First-principles data

transition-state theory on r2SCAN+rVV10 gives the reaction Hf(NMe2)4 → Hf(NMe2)3* + NMe2* (Hf(NMe2)4 = tetrakis(dimethylamido)hafnium) at a full inhibitor layer of 1-octanethiol (bound by OctSH → C8H17S* + ½ H2; 6.1 per nm²), less one molecule per cell, on clean (110) surface of tungsten (1.48 nm² slab cell, gas phase at 10 Pa) (remark: not checked against measurements; from a constrained structure, not a true saddle; the final products' energy is unknown; the inhibitors move aside, over an unknown barrier; with estimated vibrations) a log10 of the net rate per site in s⁻¹, ignoring competing reactions (150 °C) of -81.8, a log10 of the net rate per site in s⁻¹, ignoring competing reactions (250 °C) of -67.5 and a log10 of the net rate per site in s⁻¹, ignoring competing reactions (350 °C) of -57.8.

transition-state theory on ωB97M-V//r2SCAN+rVV10 gives the reaction N-H* + Ni(dmap)2 → N-Ni(dmap)* + Hdmap (Ni(dmap)2 = bis(1-dimethylamino-2-propoxo)nickel) on amorphous Si3N4 with 4.3 NH2 and 4.3 NH per nm² (2.33 nm² cell, gas at 10 Pa) (remark: r2SCAN+rVV10 missed its lab check on sticking probabilities; a lower, reacted state exists; a structure isn't fully relaxed; an upper limit; its edge-sharing tetrahedra may be unusually reactive; its electronic state is in doubt; one patch of a glass that a learned potential made; the slab has a lower form) a log10 of the net rate per site in s⁻¹, ignoring competing reactions (150 °C) of -1.6, a log10 of the net rate per site in s⁻¹, ignoring competing reactions (250 °C) of -0.3, a log10 of the net rate per site in s⁻¹, ignoring competing reactions (350 °C) of 0.1 and a log10 of the net rate per site in s⁻¹, ignoring competing reactions (450 °C) of 0.1.

transition-state theory on optB88-vdW//r2SCAN+rVV10 predicts that the reaction [C6H5O]* + Ru(tmm)(CO)3 → [C6H5O]Ru(tmm)(CO)2* + CO (Ru(tmm)(CO)3 = tricarbonyl(trimethylenemethane)ruthenium) at a full inhibitor layer of phenol (bound by phenol → C6H5O* + ½ H2; 5.6 per nm²), less one molecule per cell, on bare (100) face of TiN (1.78 nm² slab cell, gas phase at 10 Pa) (remark: not checked against measurements; from a constrained structure, not a true saddle; the final products' energy is unknown; with estimated vibrations) has a log10 of the net rate per site in s⁻¹, ignoring competing reactions (150 °C) of -80.8, a log10 of the net rate per site in s⁻¹, ignoring competing reactions (250 °C) of -65.8 and a log10 of the net rate per site in s⁻¹, ignoring competing reactions (350 °C) of -55.6.

transition-state theory on optB88-vdW//r2SCAN+rVV10 gives the reaction [C6H5O]* + HfCl4 → Cl* + [C6H5O]HfCl3 at a full inhibitor layer of phenol (bound by phenol → C6H5O* + ½ H2; 4.7 per nm²), less one molecule per cell, on clean (111) surface of copper (1.48 nm² slab cell, gas phase at 10 Pa) (remark: not checked against measurements; no saddle was found; the products lie above the transition state; with estimated vibrations) a log10 of the net rate per site in s⁻¹, ignoring competing reactions (150 °C) of 4.2, a log10 of the net rate per site in s⁻¹, ignoring competing reactions (250 °C) of 4.1 and a log10 of the net rate per site in s⁻¹, ignoring competing reactions (350 °C) of 4.1.

transition-state theory on optB88-vdW//r2SCAN+rVV10 predicts that the reaction Ru(acac)3 → C15H20O6Ru* + H* (by C-H scission; Ru(acac)3 = tris(acetylacetonato)ruthenium) at a full inhibitor layer of butanethiol (bound by BuSH → C4H9S* + ½ H2; 5.7 per nm²), less one molecule per cell, on clean (0001) surface of ruthenium (1.57 nm² slab cell, gas phase at 10 Pa) (remark: not checked against measurements; a product has no bond to the surface, and might desorb; assumes that the H is carried off; with estimated vibrations) has a log10 of the net rate per site in s⁻¹, ignoring competing reactions (150 °C) of -10.3, a log10 of the net rate per site in s⁻¹, ignoring competing reactions (250 °C) of -9.6 and a log10 of the net rate per site in s⁻¹, ignoring competing reactions (350 °C) of -9.1.

transition-state theory on rev-vdW-DF2//r2SCAN+rVV10 gives the reaction Ru(chd)(CO)2* + H2 → Ru(chd)(CO)2(H2) (which leaves the surface) on amorphous Ta2O5 surface with 4.7 OH per nm², after dissociative adsorption Ru(chd)(CO)3 → Ru(chd)(CO)2* + CO (1.27 nm² slab cell, gas phase at 10 Pa) (remark: not checked against measurements; one patch of a glass that a learned potential made; the precursor's own reaction is doubtful; the saddle may be that of another motion; the slab has a lower form) a log10 of the net rate per site in s⁻¹, ignoring competing reactions (150 °C) of -1.7, a log10 of the net rate per site in s⁻¹, ignoring competing reactions (250 °C) of -0.6, a log10 of the net rate per site in s⁻¹, ignoring competing reactions (350 °C) of 0.3 and a log10 of the net rate per site in s⁻¹, ignoring competing reactions (450 °C) of 0.9.

transition-state theory on ωB97M-V//r2SCAN+rVV10 predicts that the reaction Mo(cht)(CO)2* + H2 → Mo(cht)(CO)2(H2) (which leaves the surface) on AlN(0001), with NH2 on three in four of the top Al atoms and NH3 on the rest, carrying the product of Mo(cht)(CO)3 → Mo(cht)(CO)2* + CO (1.00 nm² slab cell, gas phase at 10 Pa) (remark: not checked against measurements; a higher saddle may lie on the way; an unconfirmed saddle; the polar slab has an unscreened field) has a log10 of the net rate per site in s⁻¹, ignoring competing reactions (150 °C) of -3.7, a log10 of the net rate per site in s⁻¹, ignoring competing reactions (250 °C) of -2.2, a log10 of the net rate per site in s⁻¹, ignoring competing reactions (350 °C) of -1.1 and a log10 of the net rate per site in s⁻¹, ignoring competing reactions (450 °C) of -0.4.

transition-state theory on HSE06-D3(BJ)//r2SCAN+rVV10 gives the reaction Ru(cymene)(chd) → Ru(cymene)* + chd (Ru(cymene)(chd) = (1,3-cyclohexadiene)(p-cymene)ruthenium) on amorphous Al2O3 with 7.2 OH per nm² (1.11 nm² cell, gas at 10 Pa) (remark: r2SCAN+rVV10 missed its lab check on sticking probabilities; a lower path may exist; crowded by its periodic images; includes a surface proton's move; one patch of a glass that a learned potential made; other bonds change too; the adsorbed product is no minimum; the products lie above the transition state; the saddle may be that of another motion; the slab has a lower form) a log10 of the net rate per site in s⁻¹, ignoring competing reactions (150 °C) of -25.0, a log10 of the net rate per site in s⁻¹, ignoring competing reactions (250 °C) of -18.7, a log10 of the net rate per site in s⁻¹, ignoring competing reactions (350 °C) of -15.2 and a log10 of the net rate per site in s⁻¹, ignoring competing reactions (450 °C) of -12.7.

transition-state theory on HSE06-D3(BJ)//r2SCAN+rVV10 gives the reaction C10H23Si* + H2 → C10H24Si + H* at a full inhibitor layer of (dimethylamino)dimethyl(octyl)silane (bound by SiMe2(nOct)(NMe2) + H* → SiC10H23* + C2H7N; 0.7 per nm²) on methyl-functionalized amorphous SiO2 (model of SiOCH) with 2.8 Si-CH3/nm² and 1.4 OH/nm² (1.45 nm² slab cell, gas phase at 10 Pa) (remark: r2SCAN+rVV10 missed its lab check on layers' densities and losses; crowded by its periodic images; one patch of a glass that a learned potential made; the slab may have a lower form) a log10 of the net rate per site in s⁻¹, ignoring competing reactions (150 °C) of -27.8, a log10 of the net rate per site in s⁻¹, ignoring competing reactions (250 °C) of -21.9, a log10 of the net rate per site in s⁻¹, ignoring competing reactions (350 °C) of -17.9 and a log10 of the net rate per site in s⁻¹, ignoring competing reactions (450 °C) of -15.0.

transition-state theory on optB88-vdW//r2SCAN+rVV10 predicts that the reaction O-[C3H9Si]* + ZrCp(NMe2)3 → O-Zr(C5H5)(NMe2)2* + [C3H9Si]NMe2 (ZrCp(NMe2)3 = (cyclopentadienyl)tris(dimethylamido)zirconium) at a full inhibitor layer of (dimethylamino)trimethylsilane (bound by SiMe3(NMe2) + H* → SiC3H9* + C2H7N; 2.5 per nm²) on amorphous HfO2 film surface with an areal OH density of 6.7/nm² (1.19 nm² slab cell, gas phase at 10 Pa) (remark: not checked against measurements; a higher saddle may lie on the way; a spectator ligand has slipped on or left its metal; from a constrained structure, not a true saddle; one patch of a glass that a learned potential made; with estimated vibrations) has a log10 of the net rate per site in s⁻¹, ignoring competing reactions (150 °C) of -27.5, a log10 of the net rate per site in s⁻¹, ignoring competing reactions (250 °C) of -23.3 and a log10 of the net rate per site in s⁻¹, ignoring competing reactions (350 °C) of -20.4.

transition-state theory on r2SCAN+rVV10 predicts that the reaction InCp → C5H4In* + H* (by C-H scission; InCp = (cyclopentadienyl)indium) at a full inhibitor layer of (dimethylamino)trimethylsilane (bound by SiMe3(NMe2) → SiC5H14N* + ½ H2; 2.0 per nm²) on clean (110) surface of molybdenum (1.54 nm² slab cell, gas phase at 10 Pa) (remark: not checked against measurements; a higher saddle may lie on the way; from a constrained structure, not a true saddle; the inhibitors move aside, over an unknown barrier; the top may be a constrained point on the way into the layer; with estimated vibrations) has a log10 of the net rate per site in s⁻¹, ignoring competing reactions (150 °C) of -1.0, a log10 of the net rate per site in s⁻¹, ignoring competing reactions (250 °C) of -0.9 and a log10 of the net rate per site in s⁻¹, ignoring competing reactions (350 °C) of -0.7.

transition-state theory on rev-vdW-DF2//r2SCAN+rVV10 gives the reaction O-[C3H9Si]* + MoCl5 → O-MoCl4* + [C3H9Si]Cl at a full inhibitor layer of (dimethylamino)trimethylsilane (bound by SiMe3(NMe2) + H* → SiC3H9* + C2H7N; 2.7 per nm²), less one molecule per cell, on amorphous MoO3 with 4.1 OH per nm² (a model of molybdenum's native oxide) (1.46 nm² cell, gas at 10 Pa) (remark: not checked against measurements; a product has no bond to the surface, and might desorb; a surface atom is drawn up, over an unknown barrier; its electronic state is in doubt; may be too low, as electrons probably enter the slab's coarsely sampled conduction band; one patch of a glass that a learned potential made; other bonds change too; with estimated vibrations) a log10 of the net rate per site in s⁻¹, ignoring competing reactions (250 °C) of -18.4, a log10 of the net rate per site in s⁻¹, ignoring competing reactions (400 °C) of -14.4 and a log10 of the net rate per site in s⁻¹, ignoring competing reactions (550 °C) of -11.8.

transition-state theory on optB88-vdW//r2SCAN+rVV10 gives the reaction [C4H9S]* + MoCl5 → Cl* + [C4H9S]MoCl4 at a full inhibitor layer of butanethiol (bound by BuSH → C4H9S* + ½ H2; 6.5 per nm²), less one molecule per cell, on bare NiAl(110) (0.92 nm² cell, gas at 10 Pa) (remark: not checked against measurements; a lower path may exist; each molecule is taken to wait as the bound ion; from a constrained structure, not a true saddle; the adsorbed precursor is ionized, so this holds only at about one per cell; the reference layer relaxed to a lower form; the top may be a constrained point on the way into the layer; with estimated vibrations) a log10 of the net rate per site in s⁻¹, ignoring competing reactions (250 °C) of -6.9, a log10 of the net rate per site in s⁻¹, ignoring competing reactions (400 °C) of -4.4 and a log10 of the net rate per site in s⁻¹, ignoring competing reactions (550 °C) of -3.7.